Calculated properties

YScPd₄Sn₂ (R-3m, No. 166), substitutional aluminum on the tin site (Al(Sn)), 1 of 8 replaced; HSE06; average DOS within approximately ±0.4 eV of the Fermi level 0.375 states/eV per atom
Ti₃Ta₄VC₄ (P3m1, No. 156), substitutional hafnium on the titanium site (Hf(Ti)) (site 1 of 3), 1 of 12 replaced; r2SCAN; average DOS within approximately ±0.4 eV of the Fermi level 0.572 states/eV per atom
RuNiGaAl (Pmmm, No. 47), substitutional tin on the aluminum site (Sn(Al)), 12.5% Sn substitution; WC; average DOS within approximately ±0.4 eV of the Fermi level 0.378 states/eV per atom
Ge₆SiC (P1, No. 1), neutral vacant carbon site (Va(C)), periodic cell with 32 atoms; AM05; average DOS within approximately ±0.4 eV of the Fermi level 0.186 states/eV per atom
NpSi2 (C2/c), Sc substituting for Np, 1 in 8; LDA; average DOS within approximately ±0.4 eV of the Fermi level 1.726 states/eV per atom; spin polarization around the Fermi energy 9.34 %; total magnetic moment per cell 3.644 μ_B; largest local magnetic moment (spin contribution) 3.252 μ_B
ZrPdIn5 (P4/mmm), neutral Zr-on-Pd antisite, 28-atom cell; AM05; average DOS within approximately ±0.4 eV of the Fermi level 0.494 states/eV per atom
SrCa₃Au₄ (P4/mmm, No. 123), neutral calcium self-interstitial (Caᵢ), periodic cell with 32 atoms; rMS-RPBEl; average DOS within approximately ±0.4 eV of the Fermi level 0.602 states/eV per atom
Fe₃Co₄Ni₅ (P2/m, No. 10), substitutional platinum on the nickel site (Pt(Ni)) (site 1 of 3), 1 of 10 replaced; TM; average DOS within approximately ±0.4 eV of the Fermi level 0.744 states/eV per atom; spin polarization around the Fermi energy -52.80 %; total magnetic moment per cell 35.89 μ_B; largest local magnetic moment (spin contribution) 2.829 μ_B